First-principles data

compound, space group, functional, elastic constant C33 [GPa], elastic constant C44 [GPa], Poisson's ratio (Hill average), longitudinal speed of sound in a polycrystal [km/s], transverse speed of sound in a polycrystal [km/s], elastic Debye temperature [K]
La₂AsBi, "R3̄m, rhombohedral", DFT-HSE06, 94.82, 49.84, 0.248, 3.904, 2.259, 233.2
AlRuTa, "P6̄2m, hexagonal", DFT-PBEsol, 298.4, 82.58, 0.335, 5.378, 2.681, 360.8